{"formula": "unsupported 8-cation-layer Hf₀.₅Zr₀.₅O₂ (112) slab cleaved from the tetragonal P42/nmc phase", "case": "orientation given in the axes of a 3.6 × 3.6 × 5.2 Å cell, Hf planes alternating with Zr planes, 1 HF per surface, in-plane cell area 37 Å²", "xc": "PBEsol on r2SCAN+rVV10 geometries", "remark": "not checked against measurements; it may have no barrier to the lower form; sensitive to the arrangement of H; only metastable", "magnitude of the vacuum-level step across the film [eV]": 0.10}
{"formula": "vacuum-separated HfO₂ (010) slab containing 6 cation planes and constructed from the antipolar orthorhombic structure (space group Pbca)", "case": "indices for (a, b, c) = (10.0, 5.2, 5.0) Å, 2 H₂O(ads) per 50 Å² on each side", "xc": "r2SCAN+rVV10", "remark": "not checked against measurements; sensitive to the arrangement of H", "magnitude of the vacuum-level step across the film [eV]": 0.01, "ΔIP vs. bare film (bulk VBM reference, mean of both surfaces) [eV]": -2.08}
{"formula": "freestanding (010)-oriented monoclinic ZrO₂ (P21/c) thin film with a thickness of 6 cation layers", "case": "2 × (O → NH) per face per cell, cell area 27 Å²", "xc": "r2SCAN+rVV10", "remark": "not checked against measurements; sensitive to the arrangement of H", "magnitude of the vacuum-level step across the film [eV]": 0.00, "ΔIP vs. bare film (bulk VBM reference, mean of both surfaces) [eV]": -2.13}
{"formula": "isolated TiO₂(001) slab of 6 cation layers cleaved from bulk anatase (I41/amd)", "case": "3 adsorbed HF per face in a 2×2 cell (57 Å²)", "xc": "r2SCAN on r2SCAN+rVV10 geometries", "remark": "not checked against measurements; sensitive to the arrangement of H", "magnitude of the vacuum-level step across the film [eV]": 0.01}